Simulation summary

wurtzite GaN (P63mc), Ca on Ga's site next to a vacancy of N, charge +1, spin 1/2, about Cs symmetry, nucleus: Ga with 3 N at 1.88 to 1.89 Å, 3.61 Å from the atom with the most spin by r²SCAN on HSE06 geometries (remark: rough, as it's sensitive to the k-mesh; the isotropic part lacks core polarization; in a test radical the isotropic part was over 25% off the all-electron value) → ⁶⁹Ga isotropic hyperfine coupling -5.65 MHz, ⁶⁹Ga anisotropic hyperfine parameter b (A∥ = a + 2b) 22.0 MHz